* wurtzite AlN (P63mc), O on N's site next to O on N's site, charge 0, C1 symmetry: HSE06 at r2SCAN's lattice mean distance from O to 3 Al neighbours (for the defect's O with the shorter distance to its nearest Al) 1.811 Å, mean distance from O to 3 Al neighbours (for the defect's O with the longer distance to its nearest Al) 1.853 Å